amorphous SiO2 with 4.1×10¹⁴ OH/cm², reaction Ru(tmm)(CO)3 → Ru(tmm)(CO)2* + CO (Ru(tmm)(CO)3 = tricarbonyl(trimethylenemethane)ruthenium), lateral cell area: 1.45 nm² | optB88-vdW//r²SCAN+rVV10 (remark: r2SCAN+rVV10 missed its lab check on barriers; one patch of a glass that a learned potential made; the saddle may be that of another motion; the slab has a lower form) | ΔETS (vs. separated reactants): 0.71 eV
CF2C(O)CHC(CF2)O on Cu(111) | optB88-vdW//rev-vdW-DF2 (remark: the same calculation in rev-vdW-DF2 missed its lab check) | formation energy relative to H2O(g), CH4(g), HF(g) and H2(g): 9.82 eV
the reaction CH2C(CH2)CH2O* → CH2C(CH2)CHO* + H* on Ru(0001) | harmonic transition-state theory on rev-vdW-DF2 (remark: this method missed its lab check on barriers) | base-10 logarithm of the forward reaction rate constant in s⁻¹ at 200 °C: 9.4 | base-10 logarithm of the forward reaction rate constant in s⁻¹ at 300 °C: 10.1 | base-10 logarithm of the forward reaction rate constant in s⁻¹ at 400 °C: 10.6 | common logarithm of the rate constant of the back reaction in s⁻¹ per site, at 300 °C and unit coverages: 6.0
ZnO, vacant Zn site adjacent to a Sn dopant on a Zn site, charge +1, spin 1/2, about C1 symmetry, nucleus: O with 4 Zn at 1.96 to 1.99 Å, 3.0 Å from the atom with the most spin | hybrid DFT (HSE06) | spin-up minus spin-down p occupation in the atom's PAW sphere: 0.031 electrons
LaPd2Ga2 (P4/nmm), r2SCAN structure | r²SCAN + SOC (remark: a lower, magnetic state may exist) | vF (Fermi-surface average): 5.00 ×10⁵ m/s
(Zn, La) co-substituted perovskite SrTiO3 (1 Zn on Ti sites and 2 La on Sr sites per 4 formula units), lowest-energy configuration found, zero stress, space group P1, pseudocubic axes with a ≤ b ≤ c | DFT-PBEsol (remark: not checked against measurements; omits the quantum motion that keeps real SrTiO3 non-polar; includes local shifts around the defects) | mean polar off-centring of titanium along the a axis: 0.010 Å | mean Ti polar displacement ⟨ub⟩: 0.073 Å | average Ti polar off-centering along c: 0.037 Å
oxo-transfer reaction Co(CO)3 + N2O → CoO(CO)3 + N2 in the gas phase | ωB97X-D3(BJ) | entropy change of the reaction at 298 K and 1 bar: 23.6 J/(mol K) | ΔZPE_rxn: -11.5 kJ/mol
cubic Nb (Im-3m, no. 229), 1/2⟨111⟩ edge dislocation with an H interstitial, Burgers vector b = 1/2⟨111⟩, ξ = ⟨112⟩, glide on (110), linear defect density of 1 per 8.0 Å | DFT-PBEsol (remark: the same calculation in r2SCAN missed its lab check in other metals) | binding energy to the dislocation (positive = attractive): 0.18 eV
ferroelectric orthorhombic HfO2, Ir dopant on a Hf site | hybrid DFT (HSE06) | 300 K emission peak width (FWHM) for capture of a CBM electron by the 0 charge state: 0.67 eV
amorphous InGaZnO4 of low density (5.24 g/cm³), In atom (bonded to 5 O at 2.01 to 2.51 Å), defect-free, quenched sample 6 | LAK on r²SCAN geometries (remark: such values missed their lab check, which had only other elements; a learned potential made the glass) | quadrupole coupling constant C_Q of ¹¹⁵In: 282 MHz
H at a symmetric tilt GB (Σ11, GB plane (332), rotation axis [1-10]) in Mo (bcc), interstitial solute, 4.3×10¹⁴ atoms/cm² | LAK + Landauer transport (remark: the same calculation in r2SCAN missed its lab check on pure metals' clean boundaries; may not be converged) | segregation-induced change in GB specific resistance: -0.010 fΩ m² | area-normalized resistance: 0.947 fΩ m² | mean electron reflection probability: 52.3 % | conductance per area from the Landauer formula: 0.5520 ×10¹⁵ S/m²
gas-phase ion-pair formation e⁻ + SiH(NMe2)3 → SiH(NMe2)2⁺ + NMe2⁻ + e⁻ | B2GP-PLYP-D3(BJ)//ωB97X-D3(BJ) (remark: not checked against measurements) | thermochemical onset at 0 K: 8.98 eV
MgCp2 adsorbed on Si(100)-(2×1), with one OH and one H on each dimer, and every OH on the same side of the row, molecularly adsorbed at 0.85 per nm² | HSE06-D3//r²SCAN+rVV10 (remark: not checked against measurements) | electronic adsorption energy ΔE_ads, exothermic negative: -0.70 eV
a free-standing (010) film of 6 cation layers cut from antipolar orthorhombic (Pbca) Hf0.5Zr0.5O2, indexed on a 10.0 × 5.2 × 5.1 Å cell, Hf and Zr in alternate planes, at +3% biaxial strain, bare | one-shot HSE06 on r²SCAN+rVV10 orbitals and geometries (remark: not checked against measurements; it may have no barrier to the lower form; only metastable) | surface energy γ (mean of both faces, relative to the equally strained crystal): 1.32 J/m2 | E_rel (ref. bulk m-phase, P21/c, at zero strain): 502.0 meV per cation
lone Au atom on a substrate-free h-BN monolayer having a single vacancy at an N site, in its adsorbed configuration, reached from the upper face | r²SCAN+rVV10 (remark: this method missed its lab check) | atom height above the monolayer mid-plane: 1.84 Å
surface reaction PF(ads) → F(ads) + P(ads) on hexagonal MoSi2(10-11) with Si termination | rev-vdW-DF2 (remark: not checked against measurements) | reaction energy E_rxn, non-interacting separate adsorbates: -1.32 eV